Calculated properties

Calculations on cesium auride (100) with a sodium chloride (100) overlayer with r2SCAN+rVV10 with HSE06 band edges yield a valence band offset ΔEv (positive if lower in CsAu) of -3.60 eV and a conduction band offset ΔEc (positive if lower in CsAu) of 2.02 eV.